* PCl4Br (space group P1, No. 1): HSE06+D3 theoretical lowest direct bandgap 3.73 eV, theoretical density 2.20 g/cc